Calculated properties

Compound, Symmetry, System, Theory, Remark, Result, expt.
CoFe3Pt2, "P4/mmm, No. 123", -, MACE-MPA-0 (machine-learned potential), -, E_f -0.1 eV atom⁻¹, -
In2Ga3As5, Imm2, -, PET-OMat-S (machine-learned potential), -, Debye characteristic temperature from elastic data 274.0 K, -
InPd, "P63/mmc, No. 194", -, LDA, -, volume per atom 19 Å³ per atom, -
Cd2In2S8Zn3, "F222, No. 22", -, r²SCAN, -, me* 0.19 m0, -
In4S3Sn, "I4/mmm, No. 139", -, r²SCAN, without LO-TO splitting, highest phonon wavenumber at q = 0 (without LO–TO splitting) 207 cm-1, -
At2Zn, "P-3m1, No. 164", -, DD-r²SCANH, -, theoretical Eg^dir 2.875 eV, -
WMoSiGe3, Cm, -, MACE-MPA-0 (machine-learned potential), -, "GH 137.1 GPa; aggregate Young's modulus Y (VRH) 328.0 GPa; isotropic Poisson ratio (VRH) 0.196; speed of sound (longitudinal, polycrystalline) 6.114 km s⁻¹; isotropic aggregate VS 3.760 km s⁻¹; Debye characteristic temperature from elastic data 500.9 K", -
Cs2SiCl4Br2, I4/mmm, -, PET-MAD-S 1.6 (machine-learned potential), -, K0 11 GPa, -
ordered Mg0.25Zn0.75O, "P-4m2, No. 115", -, PBEsol, -, E_f -1.8 eV atom⁻¹, -
PbCaS2, R-3m, -, PBEsol, -, "elastic modulus C13 45.27 GPa; elastic modulus C33 98.66 GPa; elastic modulus C44 48.76 GPa; isotropic Poisson ratio (VRH) 0.259; speed of sound (longitudinal, polycrystalline) 4.478 km s⁻¹; isotropic aggregate VS 2.556 km s⁻¹", -
TiSiC2, P63mc, -, GLLB-SC, -, mh* (harmonic average over directions) 0.849 m0, -
CMn3Zn, "Pm-3m, No. 221", "(110) biaxial strain, ε = -1.2%", r²SCAN, -, density of states N(E) averaged over approximately EF ± 0.2 eV 0.381 states/eV per atom; spin polarisation near the Fermi level -13.97 %; maximum spin magnetic moment on a single atom 3.173 Bohr magnetons; strain energy per atom 3.234 meV per atom; average in-plane stress (tensile positive) -3.615 GPa, "unstrained CMn3Zn (cubic, Pm-3m): ordered moment = 1.6 μB (for Mn, ferromagnetic cubic phase, between 233 K and 380 K)"
N2ScZr, "P4/mmm, No. 123", uniaxial [110] strain of -1%, AM05, -, theoretical energy gap 0.0 eV, -
ordered AgCdInTe0.5Se2.5, "P1, No. 1", -, PBEsol, -, K0 51 GPa, -
Ba2MgTe2I2, I4/mmm, -, LAK, -, theoretical Eg^dir 1.888 eV, -
MgCd3Se4, P-43m, -, PBEsol, -, K0 51 GPa, -
ordered AlP0.5Sb0.5, "P3m1, No. 156", uniaxial [11-20] strain of +3%, HSE06, -, theoretical energy gap 0.7 eV, -
AgBiRb2, "Cmcm, No. 63", -, PET-OMat-S (machine-learned potential), -, volume per atom 42 Å³ per atom, -
Bi2CdCs2Sr, "P-4m2, No. 115", with the lattice vectors of Cs2SrMgBi2, PBEsol, -, lowest optical phonon frequency at Γ (imaginary shown as negative) 38.60 cm-1, -
GaGe3In2La3Y3, "C2, No. 5", -, r²SCAN, -, density of states N(E) averaged over approximately EF ± 0.4 eV 0.681 states/eV per atom; frequency of the highest optical mode at Γ in the computed cell 180.5 cm-1; ΔE_mix vs. Amm2 LaYGaGe and Amm2 LaYInGe 4.611 meV per atom, -
ordered In0.75Al0.25As0.75Sb0.25, "R3m, No. 160", -, HISS, -, me* 0.06 m0, -
ordered Mg0.4Zn0.6S0.8Te0.2, "R3m, No. 160", -, HSE06, -, volume per atom 23 Å³ per atom, -
Cu4SnZr, "F-43m, No. 216", -, HSE06, -, density of states N(E) averaged over approximately EF ± 0.2 eV 0.791 states/eV per atom, -
Ca4LiN6P3, "Im-3m, No. 229", with the lattice vectors of LiCa4B3N6, SCAN, -, density of states N(E) averaged over approximately EF ± 0.4 eV 0.362 states/eV per atom, -